gaseous propane (C3H8), C atom (bonded to 3 H and C; one of 2 alike), free gas-phase molecule / all-electron r²SCAN ΔSCF on r²SCAN+rVV10 geometries / C 1s BE shift from C with 4 bonded H neighbors in CH₄ vapor -0.31 eV
AlN(10-10) with coadsorbed NH₂ and H, one on each first-layer Al and N atom, respectively, C atom (bonded to 3 H and Al; C-Al 1.97 Å) of intact adsorbed AlMe2Cl, adsorbed at an areal density of 1.08/nm² / PBEsol ΔSCF on r²SCAN+rVV10 geometries (remark: not checked against measurements) / C 1s photoelectron binding-energy shift ΔE_b, taking C bonded to 3 H and Al in gaseous AlCl(CH3)2 as zero -2.36 eV
ZnO(0001) (wurtzite, hydroxylated, 5.6 bridging OH/nm²), C atom (in C3H9O3Sn; bonded to 3 H and O; one of 3 alike) of the adsorbed product of the step O-H* + Sn(OMe)4 → O-Sn(OMe)3* + MeOH, adsorbed at an areal density of 0.92/nm² / HSE06 ΔSCF on r²SCAN+rVV10 geometries (remark: not checked against measurements; the slab has an unscreened polarization field; the product may have lower forms) / core-level C 1s binding-energy shift (relative to C bonded to 3 H and O in gaseous Sn(OMe)4) -2.55 eV
hydroxylated α-Al2O3(0001), with 15.3 bridging OH per nm², C atom (in C4H10O2Sb; bonded to 2 H, O and C; one of 2 alike) of the adsorbed product of the step O-H* + Sb(OEt)3 → O-Sb(OEt)2* + EtOH, coverage 0.73 per nm² / PBEsol ΔSCF on r²SCAN+rVV10 geometries (remark: not checked against measurements; the product may have lower forms; less sure, as electrons probably drifted into a level that the hole pulls down) / core-level C 1s binding-energy shift (relative to C bonded to 2 H, O and C in gaseous Sb(OEt)3) -1.41 eV
hydroxylated m-ZrO₂(-111) at a bridging OH coverage of 4.5 nm⁻², C atom (bonded to 2 F and C, and to O of the surface) of intact adsorbed hexafluorobutadiene, adsorbed at an areal density of 0.75/nm² / PBEsol ΔSCF on r²SCAN+rVV10 geometries (remark: not checked against measurements) / C 1s CLS vs. the C site with 2 F and one C as bonded neighbors in gas-phase C₄F₆ -0.62 eV
bare monoclinic HfO2(-111), C atom (bonded to 3 H and C; one of 2 alike) of intact adsorbed AlMe2(OiPr), coverage 0.76 per nm² / r²SCAN ΔSCF on r²SCAN+rVV10 geometries (remark: not checked against measurements) / shift in carbon 1s binding energy from that of carbon bonded to 3 H and one C in gaseous dimethylaluminium isopropoxide -0.37 eV / initial-state part of the C 1s shift (relative to C bonded to 3 H and C in gaseous AlMe2(OiPr)) 0.71 eV / final-state part of the C 1s core-level shift relative to C bonded to 3 H and C in gas-phase AlMe2(OiPr) -1.08 eV
Si(100)-(2×1) with the dangling bond of every dimer atom saturated by one H, C atom (in C5H7NiO2; bonded to H and 2 C) of the adsorbed product of the step Si-H* + Ni(acac)2 → Si-Ni(acac)* + Hacac, adsorbed at an areal density of 0.85/nm² / PBEsol ΔSCF on r²SCAN+rVV10 geometries (remark: not checked against measurements; the product may have lower forms) / core-level C 1s binding-energy shift (relative to C bonded to H and 2 C in gaseous Ni(acac)2) -1.03 eV
amorphous Si₂N₂O surface bearing 1.7 NH₂, 3.4 OH and 3.4 NH nm⁻², C atom (bonded to 3 H and C; one of 2 alike) of intact adsorbed acetone, adsorbed at an areal density of 0.85/nm² / HSE06 ΔSCF on r²SCAN+rVV10 geometries (remark: not checked against measurements; one small patch, and a learned potential made the glass; the surface is metastable, as it has a lower form) / C 1s XPS binding-energy shift relative to C bonded to 3 H and C in gaseous 2-propanone -1.21 eV